DFT results

rhombohedral GaLaO₃, initial symmetry R3̄c | DFT-PBE | energy relative to the Pm-3m structure: -60.05 meV/atom
BiSbTe₃ (space group R3m), +6.75% [112̄0]/[11̄00] shear strain | MACE-MPA-0+D3(BJ) (machine-learned potential) | energy relative to the unstrained cell: 10.33 meV/atom | shear stress: 1.487 GPa
Te₂W, atomically thin sheet, biaxial in-plane strain ε = -0.8% | DFT-PBE | density of states within about 0.2 eV of the Fermi level: 0.174 states/eV per atom
ordered Si₀.₅Ge₀.₂Sn₀.₃ (space group R3m) | GFN1-xTB (tight binding) | volume: 25 Å³/atom
Ni3Si (space group Pm-3m), on the lattice of Ni3Ge | DFT-PBEsol | mean Fermi velocity: 1.609 10⁵ m/s | shear modulus (Hill average): 98.17 GPa | Young's modulus (Hill average): 250.4 GPa | elastic constant C11: 284.2 GPa | elastic constant C12: 136.4 GPa | elastic constant C44: 118.7 GPa; vs expt.: unstrained Ni3Si (Pm-3m): Young's modulus 139.3 GPa
InSb (space group Pmmn) | DFT-PBE | lattice constant a: 5.627 Å | lattice constant b: 6.134 Å | lattice constant c: 3.267 Å | density: 6.967 g/cm³ | mean distance to the nearest neighbour: 3.067 Å | shortest distance from Sb to its first shell of neighbours: 3.067 Å; vs expt.: InSb (F-43m): density 5.775 g/cm³ (298 K)
AsNb₂O₁₀Ta (space group Pm), ε = -3% along [010], all other strain components zero | DFT-r2SCAN | mean electron effective mass: 0.78 m_e
GeMgO₄Zn₂ (space group Ima2) | MACE-MPA-0 (machine-learned potential) | volume: 14 Å³/atom